DFT (PBEsol) predicts that orthorhombic barium mercury phosphide (Ba$_2$HgP$_2$) (space group Cmc2$_1$, #36) has a ΔE$_f$ of -0.9 eV atom⁻¹.
DD-RSH-CAM gives orthorhombic scandium niobium fluoride (ScNbF$_8$) (space group Amm2, #38) an onset of the high-absorption region (α ≥ 10/μm) of 10.22 eV, a reflectivity at 589 nm of 4.318 %, an index of refraction at 589 nm of 1.525, an imaginary refractive index (589 nm) of 0.000, an index of refraction at 193 nm of 1.608 and an imaginary refractive index (193 nm) of 0.000.